| compound | symmetry | system | method | result | experiment |
|---|---|---|---|---|---|
| In3Ga3PSb5 | Pmm2 | neutral In vacancy (next to 4 Sb), 24-atom cell | r²SCAN | D(E) averaged from about 0.4 eV below to about 0.4 eV above EF 0.330 states/eV per atom | - |
| YCo2P2 | P4/nmm, No. 129 | Ru_Co defect (4-fold site), 1 out of 16 | PBEsol | D(E) averaged from about 0.4 eV below to about 0.4 eV above EF 0.504 states/eV per atom; spin polarization near EF 4.01 %; maximum local spin moment 0.386 Bohr magnetons | - |
| Mg2Pt3Al | Cmmm, No. 65 | - | LDA | D(E) averaged from about 0.4 eV below to about 0.4 eV above EF 0.245 states/eV per atom | - |
| Ta2WMoS8 | P3m1, No. 156 | - | rev-vdW-DF2 | D(E) averaged from about 0.4 eV below to about 0.4 eV above EF 0.329 states/eV per atom | - |
| NiPd2Fe | P4/mmm, No. 123 | - | r²SCAN | D(E) averaged from about 0.4 eV below to about 0.4 eV above EF 0.681 states/eV per atom; spin polarization near EF -61.64 %; maximum local spin moment 3.399 Bohr magnetons | - |
| La2PTe | R3m, No. 160 | - | r2SCAN+rVV10 | D(E) averaged from about 0.4 eV below to about 0.4 eV above EF 0.495 states/eV per atom | - |
| Cu3Au-type MnNi3 | - | - | r²SCAN | D(E) averaged from about 0.4 eV below to about 0.4 eV above EF 0.672 states/eV per atom; spin polarization near EF -24.92 %; maximum local spin moment 3.619 Bohr magnetons | ordered moment = 3.18 μB (powder, for Mn, ordered, W = 0.905, neutron diffraction) |
| Ta2Mo2Se5Te3 | P3m1, No. 156 | Ta_Mo^{0} defect (next to 6 Se), 36 atoms/cell | PBEsol | D(E) averaged from about 0.4 eV below to about 0.4 eV above EF 0.520 states/eV per atom; maximum local spin moment 0.000 Bohr magnetons | - |